Calculated properties

Within rigid-ion Morse (force field), MgZnO2 [P3m1] (+1.6% biaxial strain in the (0001) plane) is found to have a strain energy of 2.433 meV per atom and a mean in-plane stress σ_∥ (positive = tensile) of 1.864 GPa. Cu2ZnSnSe4 [I-42m] (+0.8% uniaxial strain along [100]) was studied in PET-MAD-S 1.6+D3(BJ) (machine-learned potential), where its strain energy equals 0.194 meV per atom and its uniaxial stress (+ tensile, − compressive) equals 0.331 GPa. Within SevenNet-0+D3(BJ) (machine-learned potential), a nanosheet of Re3Te2Se2Br (+0.5% biaxial strain in its plane) is found to have a strain energy of 0.283 meV per atom and a mean in-plane 2D stress (positive = tensile) of 0.319 N/m. Sn5S3Se7 [Cm] (+0.8% biaxial strain in the (010) plane) was studied in PBE+D3(BJ), where its strain energy equals 0.691 meV per atom and its mean in-plane stress σ_∥ (positive = tensile) equals 0.588 GPa.